We ran r²SCAN on rhombohedral CaSnN2 in R-3m and found that its Ca RMS displacement per axis at 0 K is 0.044 Å, its Sn RMS displacement per axis at 0 K is 0.031 Å and its N RMS displacement per axis at 0 K is 0.053 Å.
We ran r²SCAN on Sr3CdPtO6 in R-3c (at 600 K) and found that its median mean free path of heat-carrying phonons is 12 nm, its median group velocity of heat-carrying phonons is 2.7 km/s and its median τ of heat-carrying phonons is 3.8 ps.